[PBEsol] L12 Ni3Ge [Pm-3m], +1.6% uniaxial strain along [111], other dimensions held (remark: without LO-TO splitting): highest Γ-point phonon frequency = 294 cm-1
[PBEsol] MgGa2SiSb4 [#121] (remark: doubtful: the gap is so narrow that the bands may be inverted): CBM effective mass = 0.03 mₑ
[HSE12s] La5Ag [#123], (110) biaxial strain, ε = +2% (remark: without LO-TO splitting): highest Γ-point phonon frequency = 94 cm-1
[r²SCAN+SOC] YCu2GeAs [#107], in the YRu2GeAs lattice (remark: doubtful): DOS within ~0.2 eV of E_F = 0.398 states/eV per atom